Simulation summary

compound  space group  system  functional  remark  result
tetragonal TaNbGeSi3  P4mm, No. 99  -  PBEsol  -  magnetic moment 0.00 μB per atom
LiSc4Ru3Rh3Sb4  P-43m  -  r2SCAN+rVV10  -  density 8.33 g/cm³; energy above competing phases 114 meV/atom; cohesive energy 5.19 eV/atom; states at Fermi level 0.45 per eV per atom
monoclinic LiGaGe2Si5As2  P2_1/m, No. 11  -  Boltzmann equation in r2SCAN+rVV10  -  share of the lattice thermal conductivity that is tunnelling between modes at 300 K by the Boltzmann equation in r2SCAN 8.99 %; ratio of the lattice thermal conductivity in r2SCAN with dispersion forces at 300 K in the best direction to that in the worst 6.8; lattice thermal conductivity in r2SCAN with dispersion forces at 300 K in the worst direction 0.76 W/(m K); mean width of the phonons, as a share of their frequency, in r2SCAN with dispersion forces at 300 K 3.2 %; mean lattice thermal conductivity at 300 K by the Boltzmann equation in r2SCAN 3.41 W/(m K)
trigonal CdSnTe2  P3m1, No. 156  -  r2SCAN+rVV10 with the gap of HSE06, with independent particles  -  highest principal refractive index at 1550 nm 3.77
triclinic AuIn3Te5  P1, No. 1  -  HSE06  -  calculated least direct gap 1.05 eV; calculated band gap with spin-orbit coupling 0.83 eV
Al4C2SeS  I-4  -  r²SCAN  -  volume 15.8 Å³ per atom
rhombohedral PbHfN2  R-3m, No. 166  -  r2SCAN+rVV10  -  density 11.89 g/cm³; cohesive energy 5.70 eV/atom
defect chalcopyrite cadmium gallium telluride (102) surface  I-4, No. 82  -  r2SCAN+rVV10  -  surface energy 0.50 J/m²
AlSi3Te6  P312  -  r2SCAN+D4  -  density 5.05 g/cm³; energy above competing phases 66 meV/atom; states at Fermi level 0.37 per eV per atom
monoclinic Al8Ti8Ta5Nb3O48  Cm, No. 8  -  r2SCAN with the gap of HSE06, with independent particles  -  film's extinction coefficient k at 193 nm 1.17; film's refractive index n at 193 nm 2.26
tetragonal Mg2HgTe3  I-4m2, No. 119  -  HSE06  -  calculated band gap 1.87 eV
orthorhombic BaSnGeSbAs  Pmm2, No. 25  -  r²SCAN  without scattering by electrons  lattice thermal conductivity along a at 300 K by the Boltzmann equation in r2SCAN 0.67 W/(m K); lattice thermal conductivity along b at 300 K by the Boltzmann equation in r2SCAN 0.75 W/(m K); lattice thermal conductivity along c at 300 K by the Boltzmann equation in r2SCAN 0.54 W/(m K); mean lattice thermal conductivity with one isotope of each element at 300 K by the Boltzmann equation in r2SCAN 0.66 W/(m K); lattice thermal conductivity in its best direction at 300 K by the Boltzmann equation in r2SCAN 0.75 W/(m K)
rhombohedral Na3CaFe2(PO4)3  R-3c, No. 167  -  r2SCAN+U  -  lowest optical vibration 80 cm⁻¹
tetragonal TiAuIn  P-4m2, No. 115  -  r²SCAN  -  formation energy -0.33 eV per atom
rhombohedral HgGa2Si6Se2  R-3m, No. 166  -  r2SCAN+rVV10  -  volume 23.1 Å³ per atom
Bi6MoO12  R-3  temperature: 900, bands: hse06, carriers: electrons, doping: 19  phonons at Γ and the response to a field (r2SCAN)  -  static permittivity, as AMSET was given it 77.3; polar phonon's effective energy 53 meV